Formula  Case  Method  Remark  Result
an O vacancy near the interface of amorphous SiO2 on amorphous InGaZnO4 (model 2)  5.4 Å into the amorphous SiO2 from interface 1, total charge 0, reaction: Si-Si + H2 → Si-H + H-Si  r2SCAN + transition-state theory with a kT/h prefactor  one path at one site in one model; may include a change elsewhere in the stack; not checked against measurements  common logarithm of the forward rate coefficient in s⁻¹, with zero-point correction, at 125 °C -14.1; common logarithm of the forward rate coefficient in s⁻¹, with zero-point correction, at 400 °C -2.8; log10 of the backward rate constant in s⁻¹, including ZPE correction, at 125 °C -18.2; log10 of the backward rate constant in s⁻¹, including ZPE correction, at 400 °C -5.3
sinoite (N2OSi2)  Zn_{Si} center, charge -1, spin 1/2, about C1 symmetry, nucleus: Si with 1 O at 1.62 Å and 3 N at 1.71 to 1.73 Å, 1.73 Å from the atom with the most spin, the lower in isotropic coupling's size of 2 such  PBEsol on HSE06 geometries  the isotropic part lacks core polarization  A_iso(²⁹Si) 19.2 MHz; anisotropic part b of the silicon-29 hyperfine interaction (where A∥ = a + 2b) 0.36 MHz
third transition state in the aqueous cleavage of the B-O bond of B(OH)2-OSi(OH)3 (a cluster model of borosilicate glass) by H2PO4⁻  3 further explicit waters, etchant at 1 mol/L, associative path; at this point: B-O breaks  B3LYP-D4/C-PCM  -  length of the B–O bond to the leaving group 1.885 Å; unsigned wavenumber of the imaginary mode 160 cm^-1
InGaZnO4 in the amorphous phase  Ga atom (bonded to 5 O; 3.02 Å from the defect) at an O vacancy holding two H (charge +2; as one H on metal and a hydroxyl; the missing O was bonded to 2 Ga and 1 Zn; nearest metals Ga at 1.8 Å, Ga at 1.9 Å, Zn at 2.5 Å, Zn at 3.9 Å and Ga at 3.9 Å)  LAK on r2SCAN geometries  such values missed their lab check; a learned potential made the glass  ⁷¹Ga quadrupole coupling constant (C_Q) 13.1 MHz
CuCl2(001)  reaction Cu(NH3)* + 2 Cl* → Cu vacancy + CuCl2(NH3)(g) at a top Cu atom (originally bonded to 4 Cl), 1.67 nm² cell  RPBE//r2SCAN+rVV10  not checked against measurements; a lower magnetic state may exist; its electronic state is in doubt  energy to desorb the etch product 0.28 eV
Cu in place of one Al atom in the top plane of the Al(111) surface  -  RPBE on rescaled rev-vdW-DF2 geometries  the same calculation in rev-vdW-DF2 missed its lab check on pure metals  reaction energy ΔE for host + Cu(s) → Cu-substituted host + Al(s) -0.08 eV; segregation energy ΔE_seg referenced to a like site 4.7 Å beneath the surface (negative values favour this site) 0.02 eV
the gas-phase protolysis TiCl4 + (CH3)2NNH2 → Ti(CH3N(CH3)NH)Cl3 + HCl  -  PBE0-D3(BJ)//ωB97X-D3(BJ)  the same calculation in ωB97M-V missed its lab check on activation energies  H(TS) − H(separated reactants) at 298 K on the singlet (S = 0) surface 0.7 kJ/mol
Br–Pb pair (neutral atoms, isolated)  lowest electronic state found, relative to the separated-atom limit  scalar-relativistic Hartree-Fock  not checked against measurements; lacks spin-orbit coupling, which matters here  E_int at R = 1.1 Å 166.5 eV; E_int at R = 1.2 Å 109.8 eV; E_int at R = 1.3 Å 73.46 eV; E_int at R = 1.4 Å 49.43 eV; E_int at R = 1.5 Å 33.11 eV; E_int at R = 1.6 Å 21.87 eV
N2H4 on 1 ML H-capped 4H-SiC(0001) (one H atop each top Si)  molecular adsorption, coverage 1.02 nm⁻²  r2SCAN+rVV10  not checked against measurements  energy of adsorption, negative when adsorption is favorable -0.19 eV
α-cristobalite SiO2(101) with 4.9 single silanols per nm²  etch step (*O)3Ti(OH) + HCl(g) → (*O)3TiCl + H2O(g) (HCl replacing OH; Ti in place of the reacting Si atom), 1.63 nm² cell  rev-vdW-DF2//r2SCAN+rVV10  not checked against measurements  E_ads = E(surface + reactant) − E(surface) − E(reactant) -0.39 eV; net energy change from isolated reactants to isolated products -0.23 eV; reaction energy before product desorption (relative to isolated reactants) -0.81 eV; desorption energy E_des of the volatile product 0.58 eV
clean Ge(001)-(2×1) apart from the reaction site  reaction H* + H* → H2(g) (recombinative desorption) at the two atoms of one dimer (Ge-H and Si-H), A = 2.56 nm² per surface cell  RPBE//r2SCAN+rVV10  not checked against measurements; other bonds change too; the surface rearranged as it relaxed  reaction energy with products at infinite separation 1.06 eV; energy change of reaction up to the adsorbed products 1.09 eV; desorption energy E_des (gaseous product) -0.03 eV
Ir(111) surface with a 1/4 ML (2×2) oxygen overlayer in fcc hollow sites  C atom (bonded to 3 H and Si; C-Si 1.91 Å) of intact adsorbed SiMe3(NHSiMe3), adsorbate coverage of 0.98 per nm²  PBEsol ΔSCF on r2SCAN+rVV10 geometries  its lab check passed, but had no case like this  binding energy Eb of the carbon 1s level with respect to the Fermi energy after calibration to one experimental line 283.01 eV
amorphous In-Ga-Zn oxide (In:Ga:Zn = 10:1:1)  O atom (bonded to 4 In; 3.72 Å from the defect) at an O vacancy holding one H (charge +1; as H on metal; the missing O was bonded to 4 In; nearest metals In at 2.2 Å, In at 2.2 Å, In at 2.5 Å, In at 3.1 Å and Zn at 3.4 Å)  r2SCAN  not checked against measurements; a learned potential made the glass; without the cell's charged background, about 0.2 eV higher per unit of positive charge; with the core hole its sign may differ  ΔEB(O 1s, initial state) with respect to the pristine-film O average 0.05 eV; initial-state O 1s core-level binding energy shift relative to the same atom in the defect-free structure 0.08 eV
reaction step from Al(CH3)3Cl* and MoOCl2* to Al(CH3)2Cl* and MoO(CH3)Cl2* on the Mo(110) facet  -  r2SCAN+rVV10//rev-vdW-DF2  this method puts whole depositions too far uphill; a pose with a barely broken bond is lower; a bond is so stretched that an adsorbate may be little more than its pieces  ΔrE for separately adsorbed species -1.01 eV
a-In–Ga–Zn–O with cation ratio In:Ga:Zn = 3:1:2  O atom (bonded to 1 In and 3 Zn at 1.93 to 2.13 Å), pristine, quenched model 7  LAK on r2SCAN geometries  such values missed their lab check; a learned potential made the glass  electric quadrupole coupling constant C_Q of the O-17 nucleus 1.89 MHz
the gas-phase dissociation CH2CN → CH2C + N  parent molecule: cyanomethyl radical  PBE0-D3(BJ)//ωB97X-D3(BJ)  not checked against measurements  bond cleavage energy at 0 K 6.70 eV